Computed values

When CuK₄P₂S₈ (#2) is calculated with PBEsol, the magnetic moment is 0.1 μB per atom.
When AcCuF6 (C2/m) is calculated with LDA, the magnetic moment is 0.0 μB per atom.
We ran r2SCAN+rVV10 on Co4N (Pm-3m) and found that its magnetic moment is 1.3 μB per atom.
We ran PBEsol on CeNaS₂ (#166) (lattice fixed to that of NaCeSe₂) and found that its magnetic moment is 0.2 μB per atom.